Simulation summary

Crystal & Space group & Theory & Electron effective mass [electron masses] \\
\hline
V$_2$KAsO$_8$ & C2/m & DFT (r2SCAN) & 2.80 \\
Zn$_2$VO$_5$H & Pnma & DFT (r2SCAN) & 5.40 \\
UYK$_2$Te$_4$ & P2/m & r2SCAN+rVV10 & 0.48 \\
PdAgSbSe$_3$ & P2$_1$2$_1$2$_1$ & r2SCAN+rVV10 & 0.51 \\